DFT results

restructured form of amorphous Al2O3 with OH, subsequently with OH swapped for F at 5.4/nm², recoil ejection of AlF from the surface, centre-of-mass kick of 12.31 eV on AlF along the outward normal, anchored by 2 Al-O and 2 Al-F bonds, Al lying 1.39 Å under the highest atom, 1.11 nm² cell, 0 K, one trajectory
functional: r²SCAN molecular dynamics
remark: a learned potential made the glass
AlF3 exit angle relative to the normal as it clears the surface: 38 °
lateral KE of the ejected AlF3 as it comes clear: 0.49 eV
rotational and vibrational kinetic energy of AlF3 on leaving the surface: 3.36 eV
E_k(slab) when the AlF3 gets clear of the surface: 1.03 eV
maximum displacement magnitude among slab atoms when the AlF3 has just cleared the surface: 0.41 Å